crystal & system & theory & remark & result \\
\hline
amorphous InGaZnO4 (cooled at 3 K/ps) & O atom (bonded to 2 In, 1 Ga and 1 Zn at 1.88 to 2.32 Å), defect-free, quenched sample 5 & r²SCAN & such values missed their lab check; a learned potential made the glass; the sign means little, as η is near 1 & nuclear quadrupole coupling constant C_Q of ¹⁷O -3.53 MHz; quadrupolar asymmetry parameter η$_Q$ 0.90 \\
amorphous InGaZnO_x (In/Ga/Zn molar ratio 1/1/4) & O atom (of a hydroxyl; neighbours Zn at 1.96 Å (which has 4 O), Zn at 2.01 Å (4 O), In at 2.36 Å (5 O); H at 0.980 Å; 0.98 Å from the defect) at interstitial H (charge +1; as a hydroxyl; nearest metals Zn at 2.3 Å, Zn at 2.4 Å, Zn at 2.5 Å, Zn at 2.6 Å and In at 2.7 Å) & HSE06 on r²SCAN geometries & such values missed their lab check; a learned potential made the glass & nuclear quadrupole coupling constant C_Q of ¹⁷O -5.19 MHz; quadrupolar asymmetry parameter η$_Q$ 0.14 \\
amorphous In-Ga-Zn oxide (In:Ga:Zn = 1:3:6) & O atom (bonded to 1 In, 1 Ga and 2 Zn; 2.63 Å from the defect) at an O vacancy (charge 0; the missing O was bonded to 1 Ga and 3 Zn; nearest metals Zn at 1.5 Å, Ga at 1.5 Å, Zn at 2.0 Å, Zn at 2.3 Å and Zn at 3.4 Å) & r²SCAN & such values missed their lab check; a learned potential made the glass & nuclear quadrupole coupling constant C_Q of ¹⁷O -2.94 MHz; quadrupolar asymmetry parameter η$_Q$ 0.60 \\
amorphous InGaZnO_x (In/Ga/Zn molar ratio 2/1/1) & O atom (neighbours In at 2.06 Å (which has 5 O), In at 2.13 Å (6 O), In at 2.15 Å (5 O); 2.97 Å from the defect) at an O vacancy (charge +2; the missing O was bonded to 1 In and 2 Ga; nearest metals In at 2.1 Å, Ga at 2.6 Å, Ga at 2.7 Å, Zn at 3.2 Å and In at 3.3 Å) & r²SCAN & such values missed their lab check; a learned potential made the glass; the sign means little, as η is near 1 & nuclear quadrupole coupling constant C_Q of ¹⁷O 5.33 MHz; quadrupolar asymmetry parameter η$_Q$ 0.96 \\
amorphous In-Ga oxide (In:Ga = 1:1) & O atom (bonded to 4 In at 2.14 to 2.27 Å), defect-free, quenched sample 3 & r²SCAN & such values missed their lab check; a learned potential made the glass & nuclear quadrupole coupling constant C_Q of ¹⁷O 2.03 MHz; quadrupolar asymmetry parameter η$_Q$ 0.17 \\
amorphous InGaZnO_x (In/Ga/Zn molar ratio 3/1/2) & O atom (bonded to 4 In; 2.78 Å from the defect) at interstitial H (charge +1; as a hydroxyl; nearest metals In at 2.4 Å, In at 2.6 Å, In at 2.8 Å, In at 2.9 Å and In at 3.4 Å) & HSE06 on r²SCAN geometries & such values missed their lab check; a learned potential made the glass & nuclear quadrupole coupling constant C_Q of ¹⁷O 1.94 MHz \\
In-Ga-O in the amorphous phase (In:Ga at. ratio 1:5) & O atom (bonded to 3 Ga; 3.45 Å from the defect) at interstitial H (charge -1; as a hydroxyl; nearest metals Ga at 2.5 Å, Ga at 2.5 Å, Ga at 2.7 Å, Ga at 3.0 Å and Ga at 3.1 Å) & HSE06 on r²SCAN geometries & such values missed their lab check; a learned potential made the glass; metals trap two of the electrons, and in HSE06 such forms are almost never as stable as charge +1; includes a lasting rearrangement of the glass & nuclear quadrupole coupling constant C_Q of ¹⁷O 4.32 MHz \\